Simulation summary

According to r2SCAN+rVV10, a slab of hexagonal wurtzite AlN(0001) in contact on both sides with the (0001) surface of short-circuited ruthenium electrodes (10 cation planes thick, hcp Ru strained to fit the film, abrupt single-domain model, at the interface that the polarization points toward) (remark: not checked against measurements) has an areal density of contacts from the film's Al to the electrode's Ru of 24.0 per nm², a shortest length of contacts from the film's Al to the electrode's Ru of 2.66 Å and a mean length of contacts from the film's Al to the electrode's Ru of 2.85 Å.
According to r2SCAN+rVV10, (0001)-oriented wurtzite AlN between short-circuited (110)-oriented RuAl electrodes (8 cation planes thick, CsCl-type RuAl strained to fit the film, abrupt single-domain model, at the interface that the polarization points away from) (remark: not checked against measurements; the electrode is strained by up to 6.2%; an electrode reconstructed) has an areal density of contacts from the film's Al to the electrode's Ru of 12.0 per nm², a shortest length of contacts from the film's Al to the electrode's Ru of 2.52 Å, a mean length of contacts from the film's Al to the electrode's Ru of 2.95 Å, an areal density of contacts from the film's Al to the electrode's Al of 6.0 per nm², a shortest length of contacts from the film's Al to the electrode's Al of 2.72 Å and a mean length of contacts from the film's Al to the electrode's Al of 2.80 Å.